## low quartz (SiO<sub>2</sub>), pair made of a F-for-O substitution and a F interstitial (F<sub>O</sub>–F<sub>i</sub>)
HSE06 hybrid DFT results
net spin moment (charge 0): 0 μB
net spin moment (charge -2): 0 μB

## monoclinic HfO<sub>2</sub>, pair made of a Sn-for-Hf substitution and a Hf monovacancy (SnHf–VHf)
HSE06 hybrid DFT results
remark: Sn_Hf–v_Hf(-4) may not be converged; Sn_Hf–v_Hf can rearrange into a lower defect
net spin moment (charge -4): 0 μB

## HfZrO<sub>4</sub> in Pc, pair made of a Ta-for-Hf substitution and an Y-for-Zr substitution (TaHf–YZr), ordered alloy phase
HSE06 hybrid DFT results
remark: some electrons of Ta_Hf–Y_Zr(-4) may be the host's own
net spin moment (charge -4): 0 μB

## monoclinic ZrO<sub>2</sub>, Hf-for-Zr substitution (HfZr)
HSE06 hybrid DFT results
net spin moment (charge 0): 0 μB